Calculated properties

| formula | system | functional | remark | max. Cl depth relative to the highest host atom (positive below, negative above) [Å] | projectile–Ru distance of closest approach [Å] |
|---|---|---|---|---|---|
| adsorbate-free Ru(0001) | one impact of a neutral 5 eV Cl atom, perpendicular impact, aimed 0.77 Å laterally from a surface Ru atom at the very top and 1.30 Å from a deeper Ru atom 2.0 Å beneath the top, 0 K slab | r2SCAN molecular dynamics | one trajectory, not a mean | -1.39 | 1.70 |